Computed values

When ordered AlW0.5Mo0.5 (P4mm) is calculated with DFT (LDA), the theoretical electronic band gap is 0.00 eV.

We ran HISS on Au3BiTe4 (C2/m) (using the Ag3BiTe4 cell parameters) and found that its theoretical electronic band gap is 0.00 eV.